compound & system & functional & remark & result \\
\hline
near-interface oxygen vacancy in a-HfO2/a-InGaZnO4 & 0.5 Å into the amorphous InGaZnO4 from interface 2, total charge 0, reaction: the O vacancy + H2 → 2 H on its cations & RPBE & one path at one site in one model; the H2 is bound to the site; not checked against measurements & ETS − EFS 0.39 eV \\
gaseous Zr(OH)4⁺ & doublet, cation of: tetrahydroxozirconium & ωB97X-D3(BJ) & - & Zr Hirshfeld charge 1.13 e; lowest Hirshfeld charge on a single hydroxo ligand -0.11 e; highest Hirshfeld charge on an OH ligand 0.05 e; Hirshfeld atomic spin population of zirconium -0.03; lowest Hirshfeld spin on a single OH ligand 0.00; maximum integrated Hirshfeld spin density on one hydroxyl ligand 0.52 \\